compound & space group & system & functional & remark & result \\
\hline
InNa$_{7}$O$_{4}$ & No. 10 & - & MACE-MPA-0 (machine-learned potential) & doubtful: it relaxed to a cell whose proportions differ from the given one's by over 8% & volume 21.4 Å3/atom \\
ordered AgZn$_{0.5}$Hg$_{0.5}$AsS$_{3}$ & No. 1 & - & PBEsol & - & CBM effective mass 0.57 m0 \\
B$_{2}$NP & No. 156 & - & PET-OMAD-S (machine-learned potential) & - & volume 8.7 Å3/atom \\
In6Te7 & P21/m & - & PBEsol & - & enthalpy of formation -0.24 eV per atom \\
Co2PF & R-3m & - & CHGNet 0.3.0 (machine-learned potential) & doubtful: it relaxed to a cell whose proportions differ from the given one's by over 8% & Voigt–Reuss–Hill shear modulus 14.04 GPa; VRH Young's modulus 40.31 GPa; single-crystal elastic constant C11 109.3 GPa; single-crystal elastic constant C12 70.79 GPa; single-crystal elastic constant C13 116.4 GPa; single-crystal elastic constant C33 295.2 GPa \\
MoReS2Se2 & - & sheet, +1% biaxial strain in its plane & PET-OMat-S (machine-learned potential) & - & ΔE vs. the undeformed cell 1.996 meV/atom; average in-plane stress (tensile positive) 1.027 N/m \\
ScZnAlO$_{4}$ & No. 160 & biaxial ε$_{∥}$ = +1%, (0001) plane & PBEsol & - & calculated direct gap E$_{g}$,dir 3.188 eV \\
YBi$_{2}$ & No. 64 & - & PBEsol & - & density of electronic states g(E) within roughly 0.4 eV on either side of the Fermi level 0.425 states/eV per atom \\
CdZnHg2Te4 & P-42m & +1% uniaxial strain along [001] & PBEsol & without LO-TO splitting & maximum zone-center phonon frequency (no LO-TO splitting) 168 1/cm \\
AgScTa$_{2}$O$_{7}$ & No. 123 & - & PBEsol & - & density ρ 6.870 g/cm^3; mean nearest-neighbor separation 2.067 Å; a 3.764 Å; unit cell dimension c 10.69 Å; average Sc-site bond length (12 nearest neighbors) 2.556 Å \\
WMoSe2Te2 & P3m1 & -1.6% uniaxial strain along [1-100] & PBE+D3(BJ) & - & calculated direct gap E$_{g}$,dir 1.240 eV \\
CoAgSi$_{2}$ & No. 31 & - & MACE-MPA-0 (machine-learned potential) & - & enthalpy of formation 0.02 eV per atom \\